First-principles data

amorphous SiO2 with 4.1 OH per nm², reaction O-H* + Zr(NMe2)4 → O-Zr(NMe2)3* + HNMe2 (Zr(NMe2)4 = tetrakis(dimethylamido)zirconium) at a full inhibitor layer of acetic acid (bound by AcOH + OH* → C2H3O2* + H2O; 3.4 per nm²), less one molecule per cell,, 1.45 nm² cell by rev-vdW-DF2//r2SCAN+rVV10 (remark: not checked against measurements; from a constrained structure, not a true saddle; one patch of a glass that a learned potential made; the slab has a lower form) -> transition-state energy (relative to the separated reactants) -0.79 eV, activation barrier (from the adsorbed state) 0.01 eV
a-Si$_{3}$N$_{4}$ with 4.3 NH$_{2}$/nm² and 4.3 NH/nm², reaction N-H* + MoO2Br2 → N-MoO2Br* + HBr at a full inhibitor layer of acetic acid (bound by AcOH + NH2* → C2H3O2* + NH3; 4.3 per nm²), 1.16 nm² of surface per supercell by rev-vdW-DF2//r2SCAN+rVV10 (remark: not checked against measurements; its edge-sharing tetrahedra may be unusually reactive; one patch of a glass that a learned potential made; the slab has a lower form) -> transition-state energy (relative to the separated reactants) 0.70 eV, activation barrier (from the adsorbed state) 1.45 eV, shift of the transition-state energy by the inhibitor (inhibited less uninhibited surface, each at its best site) 1.45 eV, reaction energy (from the separated reactants to the adsorbed products) 0.16 eV, reaction energy (from the separated reactants to the separated products) 0.10 eV
amorphous Al$_{2}$O$_{3}$ with 7.2 OH/nm², reaction W(CO)6 → W(CO)5* + CO at a full inhibitor layer of (dimethylamino)trimethylsilane (bound by SiMe3(NMe2) + H* → SiC3H9* + C2H7N; 2.7 per nm²), 1.11 nm² of surface per supercell by r2SCAN+rVV10 (remark: not checked against measurements; one patch of a glass that a learned potential made; the slab has a lower form) -> transition-state energy (relative to the separated reactants) 2.24 eV, activation barrier (from the adsorbed state) 2.87 eV, shift of the transition-state energy by the inhibitor (inhibited less uninhibited surface, each at its best site) 1.71 eV, reaction energy (from the separated reactants to the adsorbed products) 2.00 eV, reaction energy (from the separated reactants to the separated products) 1.35 eV
bare TiN(100), reaction RuCp2 → C10H9Ru* + H* (by C-H scission, with the H going to the surface's N; RuCp2 = bis(cyclopentadienyl)ruthenium) at a full inhibitor layer of butylphosphonic acid (bound by BuPO3H2 → PC4H10O3* + ½ H2; 5.6 per nm²), less one molecule per cell,, 1.78 nm² cell by r2SCAN+rVV10 (remark: not checked against measurements; a structure isn't fully relaxed; from a constrained structure, not a true saddle) -> transition-state energy (relative to the separated reactants) 4.35 eV, activation barrier (from the adsorbed state) 4.96 eV, shift of the transition-state energy by the inhibitor (inhibited less uninhibited surface, each at its best site) 4.11 eV
clean (111) facet of Cu, reaction [C6H4N3]* + Hf(NMe2)4 → NMe2* + [C6H4N3]Hf(NMe2)3* (Hf(NMe2)4 = tetrakis(dimethylamido)hafnium) at a full inhibitor layer of benzotriazole (bound by benzotriazole → C6H4N3* + ½ H2; 4.7 per nm²), 1.48 nm² of surface per supercell by r2SCAN+rVV10 (remark: not checked against measurements; a structure isn't fully relaxed; from a constrained structure, not a true saddle) -> transition-state energy (relative to the separated reactants) 4.48 eV, activation barrier (from the adsorbed state) 5.18 eV
amorphous HfO$_{2}$ with 6.7 OH/nm², reaction Ru(tmm)(CO)3 → Ru(tmm)(CO)2* + CO (Ru(tmm)(CO)3 = tricarbonyl(trimethylenemethane)ruthenium) at a full inhibitor layer of bis(dimethylamino)dimethylsilane (bound by SiMe2(NMe2)2 + H* → SiC4H12N* + C2H7N; 1.7 per nm²), 1.19 nm² of surface per supercell by HSE06-D3(BJ)//r2SCAN+rVV10 (remark: not checked against measurements; one patch of a glass that a learned potential made) -> transition-state energy (relative to the separated reactants) 1.38 eV, activation barrier (from the adsorbed state) 2.00 eV, shift of the transition-state energy by the inhibitor (inhibited less uninhibited surface, each at its best site) 0.67 eV, reaction energy (from the separated reactants to the adsorbed products) 1.32 eV, reaction energy (from the separated reactants to the separated products) 1.39 eV
clean (0001) facet of Ru, reaction Hf(NMe2)4 → C8H23HfN4* + H* (by C-H scission; Hf(NMe2)4 = tetrakis(dimethylamido)hafnium) at a full inhibitor layer of ethanol (bound by EtOH → C2H5O* + ½ H2; 5.7 per nm²), less one molecule per cell,, 1.57 nm² of surface per supercell by r2SCAN+rVV10 (remark: not checked against measurements; an unconfirmed saddle; the inhibitors move aside, over an unknown barrier) -> transition-state energy (relative to the separated reactants) -0.04 eV, activation barrier (from the adsorbed state) 0.54 eV, shift of the transition-state energy by the inhibitor (inhibited less uninhibited surface, each at its best site) 3.54 eV
clean (110) facet of W, reaction Mo(PhEt)2 → C16H19Mo* + H* (by C-H scission; Mo(PhEt)2 = bis(ethylbenzene)molybdenum) at a full inhibitor layer of bis(dimethylamino)dimethylsilane (bound by SiMe2(NMe2)2 → SiC4H12N* + C2H6N*; 1.3 per nm²), 1.48 nm² of surface per supercell by optB88-vdW//r2SCAN+rVV10 (remark: not checked against measurements; a structure isn't fully relaxed; the inhibitors move aside, over an unknown barrier) -> transition-state energy (relative to the separated reactants) 0.52 eV, shift of the transition-state energy by the inhibitor (inhibited less uninhibited surface, each at its best site) 3.41 eV, reaction energy (from the separated reactants to the adsorbed products) -0.69 eV
bare Mo(110), reaction MoO2(acac)2 → MoO(acac)2* + O* (MoO2(acac)2 = bis(acetylacetonato)dioxomolybdenum), 1.54 nm² cell by rev-vdW-DF2//r2SCAN+rVV10 (remark: r2SCAN+rVV10 missed its lab check on barriers; a higher saddle may lie on the way; a lower path may exist; an unconfirmed saddle; other bonds change too) -> transition-state energy (relative to the separated reactants) -5.70 eV, largest barrier from a minimum on the path itself 0.00 eV